Calculated properties

Q: What does r2SCAN+rVV10, an upper bound give for Gd3AlO6 (#36)?
A: The potential well depth ΔE of the polar state is 43.1 meV/atom and the polarisation reversal barrier is 65.9 meV/atom.

Task: estimate the r2SCAN+rVV10, an upper bound result for ScGaO3 (#185).
Answer: potential well depth ΔE of the polar state 2.9 meV/atom and polarisation reversal barrier 2.9 meV/atom